First-principles data

amorphous InGaZnO4 (cooled at 3 K/ps), Zn atom (bonded to 4 O; 3.36 Å from the defect) at interstitial H (charge -1; as H on metal; nearest metals Zn at 1.6 Å, Zn at 1.8 Å, Ga at 3.0 Å, Zn at 3.4 Å and Zn at 3.4 Å) by r²SCAN (remark: not checked against measurements; a learned potential made the glass; usually not the lowest form at this charge; includes a lasting rearrangement of the glass; without the cell's charged background, about 0.2 eV higher per unit of positive charge; with the core hole its sign may differ) => Zn 1s binding energy shift in the initial-state approximation, relative to the Zn mean in the pristine film 0.14 eV, initial-state ΔBE(Zn 1s) vs. the same atom without the defect 0.00 eV